Cu (Fm-3m, no. 225), randomly distributed substitutional Mn on Cu sites, concentration of 2.9 per 100 lattice sites, magnetic moments initialized parallel, no lattice vibrations, isotropic average, spin-up and spin-down channels conducting in parallel | PBEsol + Kubo-Greenwood (remark: over 15% unsure, as the sampled cells differ; spin mixing could raise it severalfold; functionals differ widely on it; from only two cells) | residual resistivity: 2.0 μΩ cm | residual resistivity per defect concentration: 0.69 μΩ cm per % of sites